Simulation summary

r2SCAN predicts that tetragonal LiMn2Ge (P4/mmm) has an enthalpy of formation of -0.18 eV atom⁻¹.
HSE06 predicts that trigonal RbHo(SO4)2 (P-3m1) (remark: 4f levels left out) has a computed band-gap energy of 7.34 eV.
HSE06 gives tetragonal CsLaTa2O7 (P4/mmm) a mean atomic volume of 15.8 A^3/atom.
r2SCAN predicts that Ba(NH2)2 (C2/m) has a magnetic moment per atom of 0.00 Bohr magnetons per atom.